Simulation summary

## tantalum carbide (space group Fm$\bar{3}$m), diffusion of interstitial He
PBEsol on rescaled r2SCAN geometries results
remark: not checked against measurements; the barrier differs much at the rougher settings that chose the path
migration barrier for diffusion in three dimensions (without zero-point energy): 0.69 eV
migration barrier for diffusion in three dimensions (with zero-point energy from r2SCAN): 0.66 eV

## niobium nitride (space group P$\bar{6}$m2), diffusion of interstitial F
r2SCAN results
remark: not checked against measurements
migration barrier for diffusion in three dimensions (without zero-point energy): 4.41 eV
migration barrier for diffusion in three dimensions (with zero-point energy): 4.37 eV